Ga7AlAs8 (space group F-43m), H on As's site, an ordered alloy, on the 16e site with 4 Ga neighbours at a mean 2.46 Å by HSE -> dNN(H–Ga) at q = +2 1.62 Å, displacement of H from the lattice site in charge state +2 0.73 Å, dNN(H–Ga) at q = 0 1.55 Å, displacement of H from the lattice site in charge state 0 0.98 Å, dNN(H–Ga) at q = -2 1.56 Å, displacement of H from the lattice site in charge state -2 1.06 Å